We ran HSE06 hybrid DFT on ordered K₀.₅Na₀.₅YZrO₄ [No. 113] and found that its theoretical minimum direct energy gap is 5.16 eV. We ran HSE06 hybrid DFT on Sr₃Pt₂O₇ [No. 36] and found that its theoretical minimum direct energy gap is 1.86 eV and its theoretical Eg^SOC is 1.76 eV. When Ag₂CuPS₄ [No. 121] is calculated with HSE06 hybrid DFT, the theoretical minimum direct energy gap is 1.70 eV and the calculated density is 4.45 g cm⁻³. When CdIn₂SnAs₄ [No. 121] is calculated with HSE06+D3, the theoretical minimum direct energy gap is 0.51 eV, the calculated density is 5.80 g cm⁻³ and the formation energy with respect to competing phases is 2 meV/atom. We ran HSE06 hybrid DFT on Ba2Ge3SiO10 [Pc] and found that its theoretical minimum direct energy gap is 5.35 eV, its calculated density is 4.32 g cm⁻³ and its formation energy with respect to competing phases is 28 meV/atom. When CuVO₄ [No. 15] is calculated with r²SCANh, the theoretical minimum direct energy gap is 2.06 eV, the calculated density is 3.42 g cm⁻³ and the formation energy with respect to competing phases is 187 meV/atom. We ran r²SCAN+rVV10 on Ga₂S₃ (gallium sesquisulfide) [No. 82] and found that its theoretical minimum direct energy gap is 2.67 eV. When Ga2S3 (Cc) is measured, the band gap is 2.8 eV. We ran HSE06 hybrid DFT on Fr₂HgO₂ [No. 139] and found that its theoretical minimum direct energy gap is 3.30 eV.